At the DFT-r2SCAN level, CuGeO3 (R3c, no. 161) shows a net magnetic moment of 0.20 μB/atom.
According to DFT (LDA), BaBi2Sn (Cmcm, no. 63) has a volume of 33.1 Å³/atom.
According to DFT-r2SCAN, BInZr2 (R-3m, no. 166) has a density of 6.508 g/cm³, a mean distance to the nearest neighbour of 2.586 Å, a lattice constant a of 3.453 Å, a lattice constant c of 22.84 Å and a mean distance from the In site to its 6 nearest neighbours of 3.203 Å.
According to r²SCAN+SOC, ZrIrSi (P-62m) has a volume of 15.9 Å³/atom.